| Formula | Case | Method | Remark | Result |
|---|---|---|---|---|
| a-InGaZnO$_{4}$ (low density, 5.24 g/cc) | Ga atom (with a share of the trapped electrons; neighbours O at 1.86, 1.88 and 1.90 Å; nearest metal In at 2.64 Å; 2.19 Å from the defect) at an O vacancy holding one H (charge -1; as H on metal; the missing O was bonded to 2 Ga and 1 Zn; nearest metals Ga at 2.0 Å, Ga at 2.2 Å, In at 2.6 Å, Zn at 2.6 Å and Ga at 3.3 Å) | HSE06 ΔSCF on r2SCAN geometries | not checked against measurements; a learned potential made the glass; it may ionize in a larger cell; metals trap two of the electrons, and in HSE06 such forms are almost never as stable as charge +1; without the cell's charged background, about 0.2 eV higher per unit of positive charge | core-level Ga 2p binding-energy shift (relative to its element's mean in the defect-free film) -0.50 eV |
| silicon | substitutional gallium next to carbon at an interstitial site ($\mathrm{Ga_{Si}}$–$\mathrm{C_{i}}$), charge 0, spin 1/2, about C2v symmetry, nucleus: Si with 1 Ga at 2.32 Å and 3 Si at 2.33 to 2.34 Å, 3.51 Å from the atom with the most spin, mean of 2 alike | PBEsol on HSE06 geometries | the isotropic part lacks core polarization | isotropic ²⁹Si hyperfine coupling a -40.3 MHz; axial ²⁹Si hyperfine coupling b (A∥ = a + 2b) -3.91 MHz |
| amorphous SiO$_{2}$ with 4.1 OH per 100 Å² of surface | tetrakis(ethylmethylamido)hafnium adsorbed on a full inhibitor layer of bis(dimethylamino)dimethylsilane (bound by SiMe2(NMe2)2 + H* → SiC4H12N* + C2H7N; 2.1 per nm²), less one molecule per cell,, surface cell area 1.45 nm², p = 10 Pa | transition-state theory on optB88-vdW//r2SCAN+rVV10 | not checked against measurements; one patch of a glass that a learned potential made; the reference layer relaxed to a lower form; the slab has a lower form; with estimated vibrations | log10 of the equilibrium fractional coverage by the intact molecule, ignoring reactions (250 °C) -5.0 |
| the reaction TiF4* + H* → TiF3* + HF* on Si-terminated C54-TiSi2(111) | - | rev-vdW-DF2 | the saddle is only one stage's, and another may be higher; DFT didn't follow the whole path | Ti-F distance in the transition state (breaking bond) 2.07 Å; F-H distance in the transition state (forming bond) 1.16 Å; magnitude of the transition state's imaginary frequency (rigid slab) 647 cm-1; net Bader charge on the adsorbate in the transition state -0.10 e; zero-point correction to the forward barrier -0.09 eV |
| RuOCp adsorbed on Ru(10-15) | - | rev-vdW-DF2 | - | shortest bond from adsorbate Ru to surface Ru 2.49 Å; shortest bond from adsorbate C to surface Ru 2.25 Å; shortest bond from adsorbate O to surface Ru 1.98 Å; Ru-C bond length within the adsorbate 2.16 Å; longest C-C bond length within the adsorbate 1.47 Å; Ru-O bond length within the adsorbate 1.90 Å |
| clean Mo(110) | surface Mo atom (bonded to 10 Mo, and to 2 C and Mg of the adsorbate; 0.2 Å above the adsorbate-free surface's top heavy atom; one of 2 alike) beside intact adsorbed MgCp2, θ = 0.89 nm⁻² | RPBE ΔSCF on r2SCAN+rVV10 geometries | its lab check passed, but had no case like this; partly dissociated, with a bond stretched by over 18% | core-level Mo 3d5/2 binding energy (from the Fermi level, calibrated to one measured line) 227.77 eV; core-level Mo 3d5/2 binding-energy shift (relative to the substrate's own line) -0.13 eV |
| a-HfO$_{2}$ functionalized with OH at 6.7 groups/nm² | As atom (bonded to 3 H, and to Hf of the surface) of intact adsorbed AsH3, θ = 0.84 nm⁻² | HSE06 ΔSCF on r2SCAN+rVV10 geometries | its lab check passed, but had no case like this; one small patch, and a learned potential made the glass; its calibration, in a metal, may not carry over | core-level As 3d5/2 binding energy (from the vacuum level of the adsorbate-free surface, calibrated to one measured line) 47.85 eV |